Computed values

A Hf atom (in C2H6HfN; bonded to N, and to 4 O of the surface) of the adsorbed product of the step O-H* + (O)2Hf(NMe2)2* → (O)3Hf(NMe2)* + HNMe2 (earlier: Hf(NMe2)4 binds at O-H and loses NMe2 as HNMe2, then the grafted group loses NMe2 as HNMe2 to another O-H) on hydroxylated monoclinic HfO2(-111), with 2.3 terminal OH and 2.3 bridging OH per nm² (coverage 0.76 per nm²) was studied in HSE06 ΔSCF on r²SCAN+rVV10 geometries (remark: its lab check passed, but had no case like this; its calibration, in a metal, may not carry over; the product may have lower forms; less sure for a transition metal in a compound), where its E_B(Hf 4f7/2) (adsorbate-free surface E_vac = 0, calibrated to one experimental line) equals 20.20 eV.